Within binary-encounter-Bethe (BEB) theory on Hartree-Fock orbitals with an ωB97M-V threshold, gaseous Cl2O (name: dichlorine monoxide) (remark: not checked against measurements) is found to have a peak position of the electron-impact ionization cross section of 80 eV.
Within binary-encounter-Bethe (BEB) theory on Hartree-Fock orbitals with an ωB97M-V threshold, gaseous phenol (remark: not checked against measurements) is found to have a peak position of the electron-impact ionization cross section of 78 eV.